According to HSE06, V2ZrPd4Ge2Si2 (space group Immm) has a mean density of states in a window of roughly ±0.4 eV centred on E$_{F}$ of 0.348 states/eV per atom, a near-E$_{F}$ spin polarization of 13.22 % and a highest spin moment of any atom of 2.379 Bohr magnetons.

At the r2SCAN level, Mg8Pt4Pd2LiZn (space group P2/m) shows a mean density of states in a window of roughly ±0.4 eV centred on E$_{F}$ of 0.313 states/eV per atom.